First-principles data

LuAlTeO6 [#149]
functional: r2SCAN
mean atomic volume: 11.5 A^3/atom

mercury molybdenum telluride Hg2Mo3Te3 [#63]
functional: r2SCAN+rVV10
E_form: -0.18 eV atom⁻¹

Sc2InC MAX phase
functional: r2SCAN+rVV10, for the best-conducting or the mean polarisation
lowest plasmon energy (best-conducting or mean polarization): 12.54 eV

Tl2ScInCl6 [Fm-3m]
functional: r2SCAN
me*: 1.17 m0

3R-GaSe
functional: r2SCAN+D4
ρ_calc: 5.01 g cm⁻³
decomposition energy (negative if stable): -92 meV per atom
experiment: GaSe (phase not stated): density 5.03 g/cm³ (298 K)

potassium palladium fluoride K2PdF6 [#164]
functional: HSE06
computed minimum vertical gap between the valence and conduction bands: 4.39 eV

ytterbium cobalt carbide YbCoC2 [#38]
functional: r2SCAN
mean atomic volume: 11.7 A^3/atom

ThHgBiN [P4/nmm]
functional: LDA
E_form: -0.95 eV atom⁻¹